Simulation summary

According to HISS, Al2PSb (R3m) has a calculated direct gap Eg,dir of 1.622 eV.